When the CaY₂Se₄(1 1 0) surface in Imma, #74 (5.8 Å film) is calculated with MS1 (remark: doubtful: it includes the strain energy of another functional's geometry), the surface energy is 0.4 J/m2.

When the (100) surface of Fr2MgF4 in I4/mmm (4.2 Å film) is calculated with HISS (remark: doubtful: it includes the strain energy of another functional's geometry), the surface energy is 0.3 J/m2.

We ran DFT-PBEsol on the La₂Ni₂In(1 0 0) surface in P4/mbm, #127 (7.5 Å film) and found that its surface energy is 1.2 J/m2.

When the WCo₅Al₄(1 1 0) surface in P4/mmm, #123 (5.9 Å film) is calculated with DFT-HSE06 (remark: doubtful: it includes the strain energy of another functional's geometry), the surface energy is 2.8 J/m2.